PET-OMat-S (machine-learned potential) gives Ca2Pt2Li (No. 71) a shear modulus (Hill average) of 29.77 GPa, a Young's modulus (Hill average) of 77.58 GPa, a Poisson's ratio (Hill average) of 0.303, a longitudinal speed of sound in a polycrystal of 3.748 km/s, a transverse speed of sound in a polycrystal of 1.993 km/s and an elastic Debye temperature of 239.8 K.
MACE-MPA-0 (machine-learned potential) predicts that Co6NiTa2V2 (No. 156) has a shear modulus (Hill average) of 68.64 GPa, a Young's modulus (Hill average) of 185.9 GPa, an elastic constant C11 of 328.7 GPa, an elastic constant C12 of 179.7 GPa, an elastic constant C13 of 129.1 GPa and an elastic constant C33 of 384.7 GPa.
GGA-PBEsol gives TlRbLa2O4 (No. 187) (lattice parameters set to CsRbLa2O4 values) a shear modulus (Hill average) of 21.78 GPa, a Young's modulus (Hill average) of 58.28 GPa, an elastic constant C11 of 131.6 GPa, an elastic constant C12 of 62.35 GPa and an elastic constant C13 of 22.51 GPa.
MACE-MPA-0 (machine-learned potential) gives La2TbAg (No. 139) a shear modulus (Hill average) of 21.18 GPa, a Young's modulus (Hill average) of 53.41 GPa, an elastic constant C11 of 64.77 GPa, an elastic constant C12 of 23.68 GPa, an elastic constant C13 of 27.10 GPa and an elastic constant C33 of 51.29 GPa.
r²SCAN+D3(BJ) predicts that C14H8S2 (P21/c) has a shear modulus (Hill average) of 4.90 GPa, a Young's modulus (Hill average) of 12.91 GPa and a Poisson's ratio (Hill average) of 0.318.
EAM (force field) predicts that Ag3Co3Al (No. 160) has a shear modulus (Hill average) of 48.65 GPa, a Young's modulus (Hill average) of 130.5 GPa, an elastic constant C11 of 218.9 GPa, an elastic constant C12 of 105.6 GPa, an elastic constant C13 of 90.95 GPa and an elastic constant C33 of 222.7 GPa.
MACE-MPA-0 (machine-learned potential) gives BaIrRhO6 (No. 162) a shear modulus (Hill average) of 26.30 GPa, a Young's modulus (Hill average) of 71.00 GPa, a highest zone-centre vibration of the computed cell of 575.3 cm⁻¹, an energy relative to the P312 order of 36.46 meV/atom, a Poisson's ratio (Hill average) of 0.350 and a longitudinal speed of sound in a polycrystal of 4.288 km/s.
SevenNet-l3i5 (machine-learned potential) gives Ta4P5 (No. 87) a shear modulus (Hill average) of 36.27 GPa, a Young's modulus (Hill average) of 99.17 GPa, an elastic constant C11 of 198.6 GPa, an elastic constant C12 of 150.8 GPa, an elastic constant C13 of 45.56 GPa and an elastic constant C33 of 244.9 GPa.
SevenNet-0+D3(BJ) (machine-learned potential) predicts that NOF (No. 19) (remark: doubtful: it relaxed to a cell whose proportions differ from the given one's by over 8%) has a shear modulus (Hill average) of 6.92 GPa, a Young's modulus (Hill average) of 18.13 GPa and a Poisson's ratio (Hill average) of 0.309.
GGA-PBEsol gives HfTiMo2O10 (No. 2) a shear modulus (Hill average) of 24.45 GPa, a Young's modulus (Hill average) of 59.77 GPa, a Poisson's ratio (Hill average) of 0.223, a longitudinal speed of sound in a polycrystal of 3.976 km/s and a transverse speed of sound in a polycrystal of 2.375 km/s.
MACE-MPA-0 (machine-learned potential) gives EuMg2Au2 (No. 139) a shear modulus (Hill average) of 17.01 GPa, a Young's modulus (Hill average) of 45.92 GPa, an elastic constant C11 of 60.51 GPa, an elastic constant C12 of 47.79 GPa, an elastic constant C13 of 41.39 GPa and an elastic constant C33 of 78.03 GPa.
SevenNet-0 (machine-learned potential) gives ScInSe2 (No. 166) a shear modulus (Hill average) of 17.87 GPa, a Young's modulus (Hill average) of 46.39 GPa, an elastic constant C11 of 59.78 GPa, an elastic constant C12 of 19.03 GPa, an elastic constant C13 of 28.44 GPa and an elastic constant C33 of 81.21 GPa.